Computed values

DFT-PBEsol predicts that Al5CoLa (P4/mmm) has a minimum optical phonon frequency ω_min at the Γ point (imaginary modes negative) of 141.0 cm⁻¹. DFT-PBEsol predicts that Al2InP3 (Imm2) (at 2 GPa) has a minimum optical phonon frequency ω_min at the Γ point (imaginary modes negative) of 84.95 cm⁻¹, an isotropic average of the lattice thermal conductivity tensor at room temperature of 28.69 W/mK and a Tr(κ_L)/3 at room temperature with zero isotopic mass variance of 28.74 W/mK. DFT-PBEsol gives In2Te (C2/m) (-4.5% biaxial strain in the (001) plane) a minimum optical phonon frequency ω_min at the Γ point (imaginary modes negative) of 22.68 cm⁻¹. DFT-HSE06 gives WC-type zirconium monosulfide (+1% biaxial strain in the (10-10) plane) a minimum optical phonon frequency ω_min at the Γ point (imaginary modes negative) of 307.4 cm⁻¹. DFT-r2SCAN gives D019 Co3W (-3% biaxial strain in the (10-10) plane) a minimum optical phonon frequency ω_min at the Γ point (imaginary modes negative) of 102.8 cm⁻¹. PET-OMAD-S (machine-learned potential) gives GaHg2CuS4 (I-4) a minimum optical phonon frequency ω_min at the Γ point (imaginary modes negative) of 35.38 cm⁻¹. BEEF-vdW predicts that Zr3Se2 (I4/mmm) has a minimum optical phonon frequency ω_min at the Γ point (imaginary modes negative) of 75.89 cm⁻¹. PET-MAD-S 1.6 (machine-learned potential) gives Al3GaZr2 (R-3m) a minimum optical phonon frequency ω_min at the Γ point (imaginary modes negative) of 123.4 cm⁻¹. DFT-HSE06 gives RhAuO2 (P6_3/mmc) a minimum optical phonon frequency ω_min at the Γ point (imaginary modes negative) of 48.71 cm⁻¹. DFT-PBEsol predicts that LaTeBr (P4/nmm) has a minimum optical phonon frequency ω_min at the Γ point (imaginary modes negative) of 58.76 cm⁻¹, an isotropic average of the lattice thermal conductivity tensor at room temperature of 2.848 W/mK, a lattice thermal conductivity perpendicular to the c axis at room temperature of 3.052 W/mK, a lattice contribution to the c-axis thermal conductivity at room temperature of 2.441 W/mK and a Tr(κ_L)/3 at room temperature with zero isotopic mass variance of 2.874 W/mK. DFT-HSE06 predicts that InTi3B (Pm-3m) has a minimum optical phonon frequency ω_min at the Γ point (imaginary modes negative) of 157.7 cm⁻¹. DFT-PBEsol predicts that Cu3ZnAl2 (P4/mmm) has a minimum optical phonon frequency ω_min at the Γ point (imaginary modes negative) of 114.5 cm⁻¹. DFT-r2SCAN predicts that InPbAgS3 (Cm) has a minimum optical phonon frequency ω_min at the Γ point (imaginary modes negative) of 29.62 cm⁻¹. DFT-PBEsol predicts that CuCoHf2Ge2 (P3m1) has a minimum optical phonon frequency ω_min at the Γ point (imaginary modes negative) of 113.8 cm⁻¹. HISS gives A15 V3As (Pm-3n) a minimum optical phonon frequency ω_min at the Γ point (imaginary modes negative) of 160.9 cm⁻¹. GFN1-xTB (tight binding) gives wurtzite InN (P63mc) (-2.4% uniaxial strain along [11-20]) a minimum optical phonon frequency ω_min at the Γ point (imaginary modes negative) of 67.78 cm⁻¹. DFT-PBEsol predicts that Mg3RbKGeP4 (P2) (-2.4% uniaxial strain along [001]) has a minimum optical phonon frequency ω_min at the Γ point (imaginary modes negative) of 58.12 cm⁻¹. DFT-r2SCAN gives Ag2BaS2 (I4_1/amd) a minimum optical phonon frequency ω_min at the Γ point (imaginary modes negative) of 21.08 cm⁻¹, a mean clamped-ion dielectric constant of 5.370, an orientationally averaged refractive index in the long-wavelength limit of 2.317 and an optical anisotropy Δn (n_e − n_o) of 0.031. rVV10 gives ScSeF (C2/m) a minimum optical phonon frequency ω_min at the Γ point (imaginary modes negative) of 85.71 cm⁻¹. SevenNet-l3i5 (machine-learned potential) predicts that AlPd2La (P6_3/mmc) has a minimum optical phonon frequency ω_min at the Γ point (imaginary modes negative) of 47.67 cm⁻¹. DFT-r2SCAN gives Al3CuAs2Te2 (P-4m2) a minimum optical phonon frequency ω_min at the Γ point (imaginary modes negative) of 54.33 cm⁻¹. N12 gives IrCdLiH6 (F-43m) a minimum optical phonon frequency ω_min at the Γ point (imaginary modes negative) of -291.7 cm⁻¹, a mean clamped-ion dielectric constant of 5.150, an orientationally averaged refractive index in the long-wavelength limit of 2.269 and an optical anisotropy Δn (n_e − n_o) of 0.000. SevenNet-l3i5 (machine-learned potential) gives Y6Al2O (Fm-3m) a minimum optical phonon frequency ω_min at the Γ point (imaginary modes negative) of -75.10 cm⁻¹. MACE-MPA-0 (machine-learned potential) predicts that TiCu3 (Pm-3m) (on the lattice of TiPd3) has a minimum optical phonon frequency ω_min at the Γ point (imaginary modes negative) of 80.09 cm⁻¹.